First-principles data

Task: estimate the r²SCAN result for TaMoPt2 [Pmmm].
Answer: volume per atom 16 Å³/atom

Q: What does EAM (force field) give for AgNiTi4 [Cmmm] (remark: doubtful: it relaxed to a cell whose proportions differ from the given one's by over 8%)?
A: The wavenumber of the lowest-lying optical phonon at the Brillouin zone centre (negative if imaginary) is 130.0 cm⁻¹.

Q: What does rVV10 give for SnGeO2 [P4/nmm] (-1% uniaxial strain along [100])?
A: The energy relative to the unstrained structure is 0.032 meV per atom and the applied uniaxial stress (σ > 0 for tension) is -0.060 GPa.

Task: estimate the LAK result for YRb3I6 [R-3].
Answer: formation enthalpy -1.8 eV atom⁻¹

Q: What does r²SCAN give for WC-type zirconium monosulfide?
A: The wavenumber of the lowest-lying optical phonon at the Brillouin zone centre (negative if imaginary) is 304.3 cm⁻¹.

Q: What does r²SCAN give for WNi2 [Cmcm]?
A: The near-Fermi-level density of states (DOS, window half-width ≈ 0.2 eV) is 0.431 states/eV per atom.

Task: estimate the PET-OMAD-S (machine-learned potential) result for BeCd3Se2Te2 [Cmm2].
Answer: volume per atom 28 Å³/atom

Task: estimate the LDA result for nickel monoaluminide [P6/mmm].
Answer: near-Fermi-level density of states (DOS, window half-width ≈ 0.2 eV) 0.381 states/eV per atom

Q: What does vdW-DF-cx give for AlZn2Ag4 [I4/mmm]?
A: The volume per atom is 17 Å³/atom.

Task: estimate the LDA (VWN) result for MgSrZn2O4 [I-42m].
Answer: calculated direct gap E_g,dir 1.677 eV

Q: What does RS-DDH give for stannite Cu2ZnSiS4 [I-42m]?
A: The calculated bandgap is 2.5 eV.
Experimentally, Cu2ZnSiS4 (β) has a band gap of 3.2 eV (approximate value).

Q: What does GGA-PBEsol give for CsK2Cl3 [P-3m1] (remark: without LO-TO splitting)?
A: The maximum zone-center phonon frequency (no LO-TO splitting) is 175 cm⁻¹.

Q: What does PET-OMAD-S (machine-learned potential) give for Ti4ZnInO2 [P-6m2] (+2.4% biaxial strain in the (10-10) plane)?
A: The wavenumber of the lowest-lying optical phonon at the Brillouin zone centre (negative if imaginary) is 64.56 cm⁻¹.

Q: What does HSE06 give for Mg7HgO8 [Cmmm]?
A: The calculated bandgap is 2.4 eV.

Task: estimate the PET-OMAD-S (machine-learned potential) result for MgTl2SiS4 [I-42m].
Answer: formation enthalpy -0.8 eV atom⁻¹

Q: What does PET-OMat-S (machine-learned potential) give for Al3CuFe2 [P4/mmm] (ε = +1.5% along [110], all other strain components zero) (remark: without LO-TO splitting)?
A: The maximum zone-center phonon frequency (no LO-TO splitting) is 360 cm⁻¹.